{"compound": "CdZn₂STe₂", "space_group": "I4̄m2", "system": "(100) face, 4.2 Å thick", "method": "r2SCAN", "valence band maximum below the vacuum level [eV]": 5.27}